Calculated properties

| compound | method | energy of formation [eV per atom] |
|---|---|---|
| L12 TmTl$_3$ | DFT (r2SCAN) | -0.23 |